Calculated properties

Ta5NbC6 (space group C2/m, monoclinic) by PBEsol → calculated density 13.51 g cm⁻³, formation energy with respect to competing phases 4 meV/atom, N(EF) 0.29 per eV per atom
rock-salt SrO (space group Fm-3m), no spin by r2SCAN → calculated density 5.01 g cm⁻³, cohesive energy (E_coh) 5.29 eV/atom [lab value: SrO (Fm-3m): cohesive energy 240 kcal/mol; SrO (rock-salt, Fm-3m): density 5.1 g/cm³]
Sr4GaSb (space group Pmn21, orthorhombic) by r2SCAN+rVV10 → calculated density 4.14 g cm⁻³, formation energy with respect to competing phases 15 meV/atom, cohesive energy (E_coh) 2.97 eV/atom, N(EF) 0.04 per eV per atom
Lu4BiP3 (space group I4/mmm, tetragonal) by r2SCAN+rVV10 → calculated density 9.05 g cm⁻³, formation energy with respect to competing phases 117 meV/atom, cohesive energy (E_coh) 5.42 eV/atom, N(EF) 0.09 per eV per atom
Cd2GeS4 (space group I-42m, tetragonal) by r2SCAN → calculated density 3.98 g cm⁻³, formation energy with respect to competing phases -4 meV/atom, cohesive energy (E_coh) 3.17 eV/atom
ZrTa63N64 (space group Fm-3m, cubic) by r2SCAN → calculated density 15.00 g cm⁻³, formation energy with respect to competing phases 364 meV/atom, cohesive energy (E_coh) 7.36 eV/atom, N(EF) 0.32 per eV per atom
BaLa2PdO5 (space group P4/mbm, tetragonal) by r2SCAN → calculated density 7.09 g cm⁻³, formation energy with respect to competing phases -27 meV/atom, cohesive energy (E_coh) 6.03 eV/atom
LiBiZn14Ge16O48 (space group R3), no spin by r2SCANh → calculated density 6.39 g cm⁻³
La3PI3 (space group I4132, cubic) by r2SCAN → calculated density 5.56 g cm⁻³, formation energy with respect to competing phases -3 meV/atom, cohesive energy (E_coh) 4.42 eV/atom, N(EF) 0.61 per eV per atom
Zr15WO32 (space group I-42m, tetragonal) by r2SCAN → calculated density 6.37 g cm⁻³, formation energy with respect to competing phases 53 meV/atom, cohesive energy (E_coh) 7.42 eV/atom
As4S3 (space group R-3m, rhombohedral) by r2SCAN+D4 → calculated density 4.32 g cm⁻³, formation energy with respect to competing phases 95 meV/atom [lab value: As4S3 (dimorphite, Pnma): density 3.58 g/cm³]
Sm8Pd7Sb17 (space group I-4m2, tetragonal), spin-restricted by r2SCAN → calculated density 8.52 g cm⁻³, N(EF) 0.374 per eV per atom
Cu3In3O8 (space group C2/m, monoclinic) by r2SCAN → calculated density 6.56 g cm⁻³, formation energy with respect to competing phases 118 meV/atom, cohesive energy (E_coh) 4.18 eV/atom, N(EF) 0.10 per eV per atom
ZrOsSi (space group Pnma, orthorhombic) by r2SCAN → calculated density 10.58 g cm⁻³, formation energy with respect to competing phases -106 meV/atom, cohesive energy (E_coh) 7.04 eV/atom, N(EF) 0.14 per eV per atom
Mo5AlGe2 (space group I4/mcm, tetragonal) by r2SCAN → calculated density 8.99 g cm⁻³, formation energy with respect to competing phases 65 meV/atom, cohesive energy (E_coh) 5.08 eV/atom, N(EF) 0.55 per eV per atom
Li4Pd3Ga (space group Im-3m) by r2SCAN → calculated density 6.63 g cm⁻³, formation energy with respect to competing phases 90 meV/atom, cohesive energy (E_coh) 3.09 eV/atom, N(EF) 0.28 per eV per atom
γ-TeO2 by r2SCAN → calculated density 5.57 g cm⁻³, formation energy with respect to competing phases -64 meV/atom, cohesive energy (E_coh) 3.71 eV/atom [lab value: TeO2 (P41212): cohesive energy 3.57 eV per atom (heats of formation); TeO2 (tetragonal 422, P41212): density 5990 kg/m³]
Bi4As3Se (space group Pm, monoclinic) by r2SCAN+rVV10 → calculated density 8.55 g cm⁻³, formation energy with respect to competing phases 58 meV/atom, cohesive energy (E_coh) 2.83 eV/atom, N(EF) 0.36 per eV per atom
V3C (space group C2221, orthorhombic) by r2SCAN → calculated density 5.88 g cm⁻³, formation energy with respect to competing phases 74 meV/atom, cohesive energy (E_coh) 5.76 eV/atom, N(EF) 0.44 per eV per atom
NaInTe2 (space group Ibam, orthorhombic), spin-restricted by r2SCAN+rVV10 → calculated density 5.27 g cm⁻³, cohesive energy (E_coh) 2.93 eV/atom
MgSnTeO6 (space group P-31c, trigonal) by r2SCAN → calculated density 5.77 g cm⁻³, formation energy with respect to competing phases 67 meV/atom, cohesive energy (E_coh) 4.46 eV/atom
Au2GaAlSe4 (space group I-4) by r2SCAN+rVV10 → calculated density 6.97 g cm⁻³, formation energy with respect to competing phases 112 meV/atom, cohesive energy (E_coh) 3.59 eV/atom
VMnB3 (space group Cmcm, orthorhombic) by r2SCAN → calculated density 5.73 g cm⁻³, formation energy with respect to competing phases -2 meV/atom, cohesive energy (E_coh) 5.97 eV/atom, N(EF) 0.33 per eV per atom
AcSeBr (space group P21/c) by r2SCAN+rVV10 → calculated density 6.00 g cm⁻³, formation energy with respect to competing phases 29 meV/atom, cohesive energy (E_coh) 5.02 eV/atom